Sc4GaGeC2 [P-6m2], (11-20) facet, 4.9 Å film; HISS (remark: doubtful: it includes the strain energy of another functional's geometry); surface energy γ 1.63 J/m2